First-principles data

With DFT (r2SCAN), we obtain for leiteite (ZnAs2O4) a shear modulus of elasticity of 13 GPa and a Young's modulus of elasticity of 35 GPa.